{"formula": "majindeite (Mg2Mo3O8)", "case": "cadmium-on-magnesium substitution (6-fold site), site fraction 1/4", "xc": "RS-DDH", "remark": "doubtful: a label or description may not fit the structure that was computed", "calculated widest gap near the Fermi level [eV]": 1.791, "calculated gap between filled and empty levels [eV]": 1.791}